DFT results

Task: estimate the r²SCAN+rVV10 result for a dangling bond on a Ge atom bound to three Si atoms in the vicinity of the unstrained Si0.75Ge0.25(001)–SiO2 interface (0.5 Å into the Si0.75Ge0.25 from interface 2, total charge 0, reaction: Ge• + H2O → Ge-OH + H) (remark: one path at one site in one model; the released atom ends up bonded, not free; an end point may not be fully relaxed; not checked against measurements).
Answer: activation barrier in the forward direction 1.78 eV

Q: What does DFT-HSE06 give for a missing oxygen atom near the interface of o-HfO2(100) on a-SiO2 (0.6 Å into the amorphous SiO2 from interface 1, total charge +1, reaction: H in the O vacancy → the vacancy + H on a nearby anion) (remark: one path at one site in one model; not checked against measurements)?
A: The activation barrier in the forward direction is 2.29 eV, the reverse reaction barrier is 0.46 eV and the energy difference between final and initial states, E_f − Ei is 1.83 eV.